Computed values

Crystal	Symmetry	experiment	Functional	Result
W2Mn7B6	P-421m	-	r2SCAN	net magnetic moment 0.96 μB per atom
LuGeCl7	P-3	-	HSEsol	volume 35.1 Å³ per atom
La2(CO3)3	Amm2	-	PBE	density 3.44 g/cm³; energy above competing phases -81 meV/atom; cohesive energy 6.57 eV/atom
MnBr2	Ibam	MnBr2 (trigonal, P-3m1): ordered moment 5 μB (for Mn, 1.35 K)	r²SCAN+U+rVV10	largest atomic moment 4.43 μB; magnetisation 0.00 T; lead of parallel spins over the best other order -44.5 meV per magnetic atom